Calculated properties

formula	space group	system	functional	remark	density of electronic states g(E) within roughly 0.4 eV on either side of the Fermi level [states/eV per atom]	strain energy [meV per atom]	⟨σ_∥⟩ (tension positive) [GPa]
SrIrCd4	Pmma	-1.5% isotropic strain within the (001) plane	DFT (PBEsol)	-	0.439	2.949	-1.328
Nb3ReS4Se4	P3m1	+2% biaxial strain in the (0001) plane	GFN1-xTB (tight binding)	doubtful: it relaxed to a cell whose proportions differ from the given one's by over 8%	0.921	4.892	2.062